First-principles data

Within r2SCAN+rVV10, 1,2,4-triazole adsorbed on bare Mo(110) (1.12 nm² cell) is found to have a minimum interatomic distance between N of the adsorbed molecule and Mo of the substrate surface of 2.11 Å, a minimum interatomic distance between C of the adsorbed molecule and Mo of the substrate surface of 2.42 Å, a largest relative C–N bond length change (elongation) in the adsorbed molecule of 11 % and a sum of the Bader net atomic charges over the adsorbed molecule of -1.12 e.